Calculated properties

[HSE] cubic boron nitride, complex formed by a S atom occupying a N lattice site and a B vacancy defect (S(N)–Vac(B)), charge -1, spin 1/2, about C3v symmetry, nucleus: B with 4 N at 1.55 to 1.57 Å, 6.09 Å from the atom with the most spin, mean of 3 alike (remark: in a test radical the isotropic part was over 25% off the all-electron value): isotropic ¹¹B hyperfine coupling constant = 1.11 MHz, axial part b of the boron-11 hyperfine tensor (where A∥ = a + 2b) = 0.34 MHz